Calculated properties

An In atom (with a share of the trapped electrons; neighbours O at 2.11, 2.18, 2.49 and 2.52 Å; nearest metal Ga at 2.72 Å; 3.25 Å from the defect) at interstitial H (charge -1; as a hydroxyl; nearest metals Ga at 2.6 Å, Zn at 2.6 Å, Zn at 2.7 Å, In at 3.0 Å and Ga at 3.2 Å) in amorphous InGaZnO4 was studied in r²SCAN (remark: such values missed their lab check, which had only other elements; a learned potential made the glass; it may ionize in a larger cell; metals trap two of the electrons, and in HSE06 such forms are almost never as stable as charge +1; includes a lasting rearrangement of the glass), where its quadrupole coupling constant C_Q of ¹¹⁵In equals -371 MHz and its quadrupolar asymmetry parameter ηQ equals 0.74.